DFT results

According to HSE06@PBE, a free-standing 2D crystal of PS₃Sn [R-3] (2-layer stack) has a computed E_gap of 2.24 eV.